Calculated properties

crystal  space group  case  functional  remark  result
CoNi2Cu2  P-3m1  Mn substituting for Co, 1 in 7  DFT-PBEsol  -  density of states within about 0.4 eV of the Fermi level 0.927 states/eV per atom; spin polarisation near the Fermi level -43.96 %; net spin moment of the cell 20.19 μB; largest spin moment on one atom 2.834 μB
Ba4Ga2O  P21/m  Ga_i^{0} defect, 28-atom cell  r2SCAN+SOC  -  density of states within about 0.4 eV of the Fermi level 0.630 states/eV per atom
RuNiCu8Al2  P3m1  -  vdW-DF3-opt1  -  density of states within about 0.4 eV of the Fermi level 0.540 states/eV per atom
TaWCr4  F-43m  neutral Cr vacancy, 24-atom cell  HISS  -  density of states within about 0.4 eV of the Fermi level 0.556 states/eV per atom
TiMo3S4Se4  P3m1  Br substituting for S (site 1 of 4), 1 in 16  HSE06+D3(BJ)  -  density of states within about 0.4 eV of the Fermi level 0.153 states/eV per atom
Al2Ru8TaZr5  P2/m  -  DFT-r2SCAN  -  density of states within about 0.4 eV of the Fermi level 0.248 states/eV per atom
Hf4ZnGeC2  P-6m2  -  DFT-PBEsol  -  density of states within about 0.4 eV of the Fermi level 0.422 states/eV per atom
Ba5O14V5  P-3m1  Ta_V defect (site 2 of 3), 1 in 5  r2SCAN+rVV10  -  density of states within about 0.4 eV of the Fermi level 0.234 states/eV per atom; spin polarisation near the Fermi level 92.42 %; net spin moment of the cell 7 μB; largest spin moment on one atom 1.771 μB
Ti3VC3  Cmcm  -  rev-vdW-DF2  doubtful: the average over energy may be far from the value at the Fermi level itself, and can even change the other way  density of states within about 0.4 eV of the Fermi level 0.466 states/eV per atom
CSiV3  Pnma  -  r2SCAN+D3(BJ)-ATM  -  density of states within about 0.4 eV of the Fermi level 0.579 states/eV per atom
Ca2Pd3Zn  R-3m  V_Ca^{0} defect, 24-atom cell  DFT (LDA)  -  density of states within about 0.4 eV of the Fermi level 0.359 states/eV per atom
AlCa2Rh3  R-3m  -  DFT-PBEsol  -  density of states within about 0.4 eV of the Fermi level 0.675 states/eV per atom
AgRh2Se4  I41/amd  -  DFT-PBEsol  -  density of states within about 0.4 eV of the Fermi level 0.484 states/eV per atom
Zr8Al2C3N3  P-3m1  O substituting for C (site 1 of 2), 1 in 9  DFT-r2SCAN  -  density of states within about 0.4 eV of the Fermi level 0.315 states/eV per atom
LaTa2Ir2  I4/mmm  Mn substituting for Ir, 1 in 10  DFT-r2SCAN  -  density of states within about 0.4 eV of the Fermi level 0.601 states/eV per atom
Au5Ca  P6/mmm  Pd_Au defect (8-fold site), 1 in 30  OFR2  doubtful  density of states within about 0.4 eV of the Fermi level 0.338 states/eV per atom